According to r²SCAN with HSE06 band edges, a-Al₂O₃ with a Co₃Al metal gate (remark: a learned potential made the glass; doubtful) has an EF − Ev at the interface of 4.35 eV.